DFT results

crystal; symmetry; system; experiment; theory; result
Sb₂Te₃; Pnma; NM calculation; "Sb2Te3 (R-3m): cohesive energy = 2.53 eV per atom (heats of formation); Sb2Te3 (tetradymite, R-3m): density = 6.44 g/cm³"; r²SCAN+rVV10; "D_calc 6.02 g/cm3; cohesive energy E_c 2.73 eV/atom"
shandite-type Pd₃Pb₂S₂; -; -; Pd3Pb2S2 (laflammeite, monoclinic): density = 9.41 g/cm³ (natural mineral, calculated from X-ray cell); r2SCAN; "D_calc 9.09 g/cm3; energy relative to competing phases 9 meV per atom; cohesive energy E_c 3.89 eV/atom; Fermi-level density of states 0.26 per eV per atom"
Zn₃SiP₂Se₂; P4̄m2; -; -; r²SCAN+rVV10; "D_calc 4.50 g/cm3; energy relative to competing phases 45 meV per atom; cohesive energy E_c 3.36 eV/atom"
Re₃CN; R3m; -; -; r2SCAN; "D_calc 17.40 g/cm3; energy relative to competing phases 68 meV per atom; cohesive energy E_c 7.02 eV/atom; Fermi-level density of states 0.35 per eV per atom"
YPtSe; P4/nmm; -; -; r²SCAN+rVV10; "D_calc 9.46 g/cm3; energy relative to competing phases 116 meV per atom; cohesive energy E_c 5.96 eV/atom; Fermi-level density of states 0.23 per eV per atom"
YWB4; Cmmm; -; -; r2SCAN; "D_calc 8.24 g/cm3; energy relative to competing phases 7 meV per atom; cohesive energy E_c 6.77 eV/atom; Fermi-level density of states 0.05 per eV per atom"
HfTiCoCu; F4̄3m; -; -; r2SCAN; "D_calc 9.56 g/cm3; energy relative to competing phases 74 meV per atom; cohesive energy E_c 5.15 eV/atom; Fermi-level density of states 0.44 per eV per atom"
CuGaTeS; Cc; -; -; r2SCAN; "D_calc 5.38 g/cm3; energy relative to competing phases 40 meV per atom; cohesive energy E_c 3.48 eV/atom"
SrLaMn2Sn2; P4mm; -; -; r2SCAN; "D_calc 5.83 g/cm3; energy relative to competing phases 45 meV per atom; cohesive energy E_c 3.65 eV/atom; Fermi-level density of states 0.61 per eV per atom"
Be₂B₂O₅; Imm2; -; -; r2SCAN; "D_calc 3.13 g/cm3; energy relative to competing phases 120 meV per atom; cohesive energy E_c 6.44 eV/atom"
NbO₂; I4₁/amd; -; "NbO2 (I41/a): density = 5.9 g/cm³ (single crystal, 293 K); NbO2 (tetragonal, I41/a): cohesive energy = 6.9272 eV per atom (0 K)"; r²SCAN+rVV10; "D_calc 5.90 g/cm3; cohesive energy E_c 6.90 eV/atom; Fermi-level density of states 0.233 per eV per atom"
KCl; P63/mmc; -; "KCl (NaCl structure, Fm-3m): cohesive energy = 3.35 eV per atom; KCl (cubic, Fm-3m): density = 1.984 g/cm³ (specific gravity)"; r2SCAN; "D_calc 1.98 g/cm3; energy relative to competing phases 33 meV per atom; cohesive energy E_c 3.28 eV/atom"
Cs₃K₃GaSb₃; P6₃/mmc; -; -; HSE06+D3; "D_calc 4.18 g/cm3; energy relative to competing phases 47 meV per atom"
Ba₂Fe₂GeO₇; P2₁; -; -; r²SCAN+U; "D_calc 4.83 g/cm3; energy relative to competing phases 1 meV per atom"
Th₂SnN₂; I4/mmm; -; -; r²SCAN+rVV10; "D_calc 8.83 g/cm3; energy relative to competing phases 12 meV per atom; cohesive energy E_c 6.72 eV/atom; Fermi-level density of states 0.60 per eV per atom"
TcIrSi3; P-4c2; -; -; r2SCAN; "D_calc 8.82 g/cm3; energy relative to competing phases 58 meV per atom; cohesive energy E_c 6.06 eV/atom"
Cs2S2O6; P63mc; -; Cs2S2O6 (hexagonal): density = 3.503 g/cm³ (293 K, X-ray); r²SCAN+rVV10; "D_calc 3.68 g/cm3; energy relative to competing phases 21 meV per atom; cohesive energy E_c 4.31 eV/atom"
CuAlO₂; I4̄m2; -; CuAlO2 (rhombohedral, R-3m): density = 5.104 g/cm³ (X-ray); r2SCAN; "D_calc 4.08 g/cm3; energy relative to competing phases 157 meV per atom; cohesive energy E_c 5.42 eV/atom"
AlMoO₄; Cmmm; -; -; r²SCAN+U; D_calc 5.17 g/cm3
RuRh3In4; R3; -; -; r²SCAN+rVV10; "D_calc 10.69 g/cm3; energy relative to competing phases 195 meV per atom; cohesive energy E_c 4.59 eV/atom; Fermi-level density of states 0.70 per eV per atom"
cubic HfMo₂O₈; P2₁3; -; -; r²SCAN+rVV10; "D_calc 4.35 g/cm3; energy relative to competing phases 38 meV per atom; cohesive energy E_c 6.31 eV/atom"
ZrTi₂GeN; Cmcm; -; -; PBEsol; "D_calc 6.39 g/cm3; energy relative to competing phases 52 meV per atom; Fermi-level density of states 0.40 per eV per atom"
Sr₃In₄Ga₂As₆; C2/c; -; -; r2SCAN; "D_calc 5.35 g/cm3; energy relative to competing phases 12 meV per atom; cohesive energy E_c 3.31 eV/atom; Fermi-level density of states 0.00 per eV per atom"
SrCaVMoO₆; P2₁; -; -; r2SCAN; "D_calc 5.25 g/cm3; energy relative to competing phases 18 meV per atom; cohesive energy E_c 5.96 eV/atom; Fermi-level density of states 0.16 per eV per atom"